{"formula": "SnCa2Sr4GeTe8", "sg": "C2/m, no. 12", "xc": "HSE06 hybrid DFT", "V/N [Å^3/atom]": 34.4}
{"formula": "TiPt2CuAl2", "sg": "P2/m", "xc": "PET-OMat-S (machine-learned potential)", "wavenumber of the lowest-lying optical phonon at the Brillouin zone centre (negative if imaginary) [1/cm]": 29.52}
{"formula": "Ir8Te5S7", "sg": "P1", "xc": "r2SCAN meta-GGA", "remark": "doubtful: so small a gap may close between the k-points", "theoretical bandgap energy [eV]": 0.06}
{"formula": "In4Ga4SSe7", "sg": "Cm", "case": "Fe substituting for Ga (site 1 of 4), 1 in 8", "xc": "HSE06+D3(BJ)", "theoretical E_LUMO − E_HOMO [eV]": 0.366, "total spin magnetic moment of the cell [Bohr magnetons]": 5, "largest single-site spin moment (m_max) [Bohr magnetons]": 3.745}
{"formula": "Ga3AlCd4As4S4", "sg": "R3m, no. 160", "xc": "SevenNet-0 (machine-learned potential)", "G_VRH [GPa]": 16.54, "Hill-averaged Young's modulus [GPa]": 44.84, "elastic modulus C11 [GPa]": 73.70, "elastic modulus C12 [GPa]": 34.56, "elastic modulus C13 [GPa]": 37.76, "elastic modulus C33 [GPa]": 103.2}
{"formula": "Ti3Ge", "sg": "Pm-3n, no. 223", "case": "neutral germanium monovacancy (V_Ge), periodic cell with 32 atoms", "xc": "GGA-PBEsol", "density of states within about 0.4 eV of the Fermi energy [states/eV per atom]": 1.407}
{"formula": "Ra2TeH2", "case": "slab model of the (101) surface, about 8 Å thick, orientation given in the ordered crystal's axes, with iodine in place of the outermost hydrogen", "xc": "GGA-PBEsol", "z_max − z_min of the atomic positions [angstrom]": 8.971, "first-neighbor distance from a substitutional site to the film's host atoms [angstrom]": 3.484}
{"formula": "Cu2SiS3", "sg": "Cm", "experimental value": "Cu2SiS3 (phase not stated): band gap 2.56 eV", "xc": "GW (G0W0@r2SCAN)", "theoretical largest eigenvalue gap in the neighborhood of the Fermi level [eV]": 1.882, "theoretical E_LUMO − E_HOMO [eV]": 1.882}
{"formula": "Ga3In", "sg": "P4mm, no. 99", "case": "magnesium on the indium site (Mg_In), on 1 of 8 sublattice sites", "xc": "MS0", "remark": "doubtful: it includes the strain energy of another functional's geometry", "energy of substitution [eV]": -0.58}
{"formula": "Zn2SrAs2", "case": "slab model of the (100) surface, about 8 Å thick, orientation given in the ordered crystal's axes, with phosphorus in place of the outermost arsenic", "xc": "DFT-LDA", "VBM depth below vacuum [eV]": 3.43}
{"formula": "AlInAsSb", "sg": "P3m1, no. 156", "case": "neutral aluminum antisite on the arsenic site (Al_As), 36 atoms per supercell, pure elements as reference", "xc": "SevenNet-0+D3(BJ) (machine-learned potential)", "E_form [eV]": 1.69}
{"formula": "Mg3Pd4Al", "sg": "I4/mmm", "case": "neutral Al-on-Pd antisite, 32-atom cell", "xc": "r2SCAN+rVV10", "density of states within about 0.4 eV of the Fermi energy [states/eV per atom]": 0.338}